Calculated properties

tetragonal BaCdSb2 (space group P4_2/mmc, #131) by r2SCAN meta-GGA => net magnetization 0.00 μ_B/atom
orthorhombic Fe8PdRh3 (space group Immm, #71) by r2SCAN meta-GGA => bulk modulus B0 198 GPa
hexagonal CCo (space group P6_3/mmc, #194) by r2SCAN+rVV10 => mass density 7.43 g/cc, E_hull (compound itself excluded from the hull) 596 meV atom⁻¹, cohesive energy 5.75 eV/atom, Fermi-level density of states 0.36 per eV per atom
orthorhombic BeCdO2 (space group Pna2_1, #33) by r2SCAN meta-GGA => calculated direct band gap 2.11 eV
Pb2NiSi2O7Br (space group P4bm) by HSE06 hybrid DFT => net magnetization 0.00 μ_B/atom
monoclinic In3S6Sc (space group C2/c, #15) by r2SCAN+rVV10 => cell volume per atom 23.3 Å3/atom
Ru3O8 (space group Pmna) by PBEsol+DMFT at 600 K => magnetic-ion contribution to the states at the poorer edge of the DMFT gap (0 if there is no gap or a wide band sets it) 0.00 %
CaTi2O4 (space group Pnma) by r2SCAN+U => shear modulus 93 GPa, Young modulus 237 GPa
tetragonal NbO5P, wavelength: 589 by HSE06 hybrid DFT => HSE06 refractive index at 589 nm 1.93, birefringence at 589 nm from the HSE06 band structure 0.107
trigonal La4O5 (space group P-3m1, #164) by r2SCAN meta-GGA => formation enthalpy -3.40 eV/atom
(0001) trigonal CrNb3Se8 surface (space group P-3m1, #164) by r2SCAN+rVV10 => E_vac − EF 5.21 eV
BiScIrO6 (space group P-31c) by r2SCAN+rVV10 (remark: without spin-orbit coupling) => calculated bandgap 0.07 eV
trigonal Al35N36Sc (space group P3m1, #156) by r2SCAN meta-GGA => shear modulus 127 GPa, Young modulus 317 GPa
tetragonal BO4V (space group I4_1/amd, #141) by r2SCAN meta-GGA => cell volume per atom 7.9 Å3/atom
cubic Mn2NbW (space group Fm-3m, #225) by r2SCAN meta-GGA => formation enthalpy 0.16 eV/atom
monoclinic CoNiPd2 (space group P2/m, #10) by PBEsol+DMFT at 600 K with a fixed double counting, paramagnetic => energy gap from paramagnetic DMFT 0.0 eV, correlation-induced mass enhancement calculated with DMFT 3.17, γ_DMFT per f.u. 99.9 mJ/(mol K²), largest instantaneous local magnetic moment along one axis from DMFT 1.94 Bohr magnetons, maximum single-axis long-lived local moment of the paramagnetic phase from DMFT 1.69 Bohr magnetons